## reaction 2 TaBr5(g) + 13/3 [Al(CH3)2Cl]2(g) → Ta2Al(s) + 13/3 Al(CH3)Cl2(g) + 10/3 AlBr3(g) + 13 CH3(g)
optB88-vdW//rev-vdW-DF2 results
remark: this method missed its lab check, putting depositions too far uphill
electronic reaction energy: 27.02 eV
reaction free energy with each gas at 1 bar (200 °C): 15.28 eV
reaction free energy with each gas at 1 bar (300 °C): 13.16 eV
reaction free energy with each gas at 1 bar (400 °C): 11.06 eV

## reaction 2 PtCl2(CO)2(g) + 4 Si2Cl6(g) → Pt2Si(s) + 7 SiCl4(g) + 4 CO(g)
r²SCAN+rVV10//rev-vdW-DF2 results
remark: this method missed its lab check, putting depositions too far uphill
electronic reaction energy: -3.67 eV
reaction free energy with each gas at 1 bar (200 °C): -6.81 eV
reaction free energy with each gas at 1 bar (300 °C): -7.39 eV
reaction free energy with each gas at 1 bar (400 °C): -7.95 eV